Calculations on a Si dangling bond (backed by three Si) with added F near the interface of SiO2 on Si0.75Ge0.25(001) strained to Si (located in Si₀.₇₅Ge₀.₂₅, interface 2 at a distance of 0.8 Å) with r²SCAN (remark: one site in one model; shallow levels aren't counted; a lower structure may be missing) yield a stable charge across the gap of Si0.75Ge0.25 of 0.00 e.